CoAl2Br8 (#12) | DFT-HSE06 | computed band gap: 3.71 eV
CaLaCuFeO6 (#7) | r2SCAN+U | formation energy: -2.27 eV/atom